DFT results

Compound  Space group  Case  Functional  Remark  Result
monoclinic zirconium dioxide  -  manganese hopping between interstitial positions, path: the lowest for long-range travel along one line, charge +2  r2SCAN  a change of spin could lower the barrier; a rival form or path lies close; the supercell may bias an open shell's anisotropy; not checked against measurements  migration barrier at a hydrostatic volume change of -1.5% 3.219 eV; migration barrier at a hydrostatic volume change of +1.5% 3.058 eV; migration barrier at -2% biaxial strain in the (001) plane 3.206 eV; migration barrier at +2% biaxial strain in the (001) plane 3.022 eV; migration barrier at -1% strain under uniaxial stress along [100] 3.132 eV; migration barrier at +1% strain under uniaxial stress along [100] 3.156 eV
tetragonal zirconium orthosilicate (ZrSiO₄)  I4₁/amd, #141  germanium hopping between interstitial positions, path: the lowest for long-range travel along one line, charge +4  r2SCAN  depends on the cell's size; a rival form or path lies close; not checked against measurements  migration barrier at a hydrostatic volume change of -1.5% 1.119 eV; migration barrier at a hydrostatic volume change of +1.5% 1.241 eV; migration barrier at -2% biaxial strain in the (001) plane 1.171 eV; migration barrier at +2% biaxial strain in the (001) plane 1.175 eV; migration barrier at -1% strain under uniaxial stress along [100] in the most favourable orientation 1.104 eV; migration barrier at +1% strain under uniaxial stress along [100] in the most favourable orientation 1.097 eV
fluorite calcium fluoride  -  titanium hopping between interstitial positions, path: the lowest for long-range travel, charge +2  r2SCAN  the supercell may bias an open shell's anisotropy; not checked against measurements  migration barrier at a hydrostatic volume change of -1.5% 3.534 eV; migration barrier at a hydrostatic volume change of +1.5% 3.343 eV; migration barrier at -2% biaxial strain in the (001) plane in the most favourable orientation 3.493 eV; migration barrier at +2% biaxial strain in the (001) plane in the most favourable orientation 3.113 eV; migration barrier at -1% strain under uniaxial stress along [110] in the most favourable orientation 3.380 eV; migration barrier at +1% strain under uniaxial stress along [110] in the most favourable orientation 3.337 eV
anatase titania  I4₁/amd, #141  sulfur hopping between interstitial positions, path: the lowest for long-range travel, charge +2  r2SCAN  a rival form or path lies close; not checked against measurements  migration barrier at a hydrostatic volume change of -1.5% 1.203 eV; migration barrier at a hydrostatic volume change of +1.5% 1.077 eV; migration barrier at -2% biaxial strain in the (001) plane 0.972 eV; migration barrier at +2% biaxial strain in the (001) plane 1.262 eV; migration barrier at -1% strain under uniaxial stress along [100] in the most favourable orientation 1.108 eV; migration barrier at +1% strain under uniaxial stress along [100] in the most favourable orientation 1.160 eV